{"formula": "ZrO2 (zirconia)", "sg": "C2/m, monoclinic", "case": "yttrium dopant on a zirconium site (Y_{Zr}) (site 2 of 2), 25% Y-doped", "xc": "mBJ", "cell spin magnetic moment [Bohr magnetons]": 1, "maximum atom-resolved spin moment [Bohr magnetons]": 0.740}
{"formula": "AlN (aluminum nitride)", "case": "neutral nitrogen vacancy (V_{N}), 48-atom supercell", "xc": "DFT (PBEsol)", "cell spin magnetic moment [Bohr magnetons]": 0.999, "maximum atom-resolved spin moment [Bohr magnetons]": 0.086}
{"formula": "HfSn3O8", "sg": "C2/m, monoclinic", "case": "nitrogen dopant on an oxygen site (N_{O}) (site 3 of 3), 6.25% N-doped", "xc": "DFT (PBE)", "cell spin magnetic moment [Bohr magnetons]": 1, "maximum atom-resolved spin moment [Bohr magnetons]": 0.688}
{"formula": "Hf3ZrS8", "sg": "C2/m", "case": "neutral S vacancy (site 4 of 4), 24-atom cell", "xc": "DFT (PBE)", "remark": "doubtful: the moment doesn't fit the electron count, so bands are partly filled on this k-mesh", "cell spin magnetic moment [Bohr magnetons]": 1.762, "maximum atom-resolved spin moment [Bohr magnetons]": 0.571}
{"formula": "ordered Hf0.25Zr0.5Ti0.25O2", "sg": "I-4, tetragonal", "case": "lanthanum dopant on a zirconium site (La_{Zr}) (4-fold site), on 1 of 8 sublattice sites", "xc": "DFT (PBEsol)", "remark": "doubtful", "cell spin magnetic moment [Bohr magnetons]": 0.303, "maximum atom-resolved spin moment [Bohr magnetons]": 0.016}
{"formula": "InAl2N3", "sg": "P3m1", "case": "neutral N vacancy (site 3 of 6), 48-atom cell", "xc": "AM05", "remark": "doubtful", "cell spin magnetic moment [Bohr magnetons]": 0.102, "maximum atom-resolved spin moment [Bohr magnetons]": 0.006}
{"formula": "ordered Ge0.5Si0.5O2", "sg": "C222_1, orthorhombic", "case": "antimony dopant on a germanium site (Sb_{Ge}), on 1 of 4 sublattice sites", "xc": "DFT (LDA)", "cell spin magnetic moment [Bohr magnetons]": 1, "maximum atom-resolved spin moment [Bohr magnetons]": 0.459}
{"formula": "ordered Hf0.5Zr0.5O2", "sg": "P2_1/m, monoclinic", "case": "nitrogen dopant on an oxygen site (N_{O}) (site 4 of 4), 12.5% N-doped", "xc": "RPBE", "cell spin magnetic moment [Bohr magnetons]": 1, "maximum atom-resolved spin moment [Bohr magnetons]": 0.223}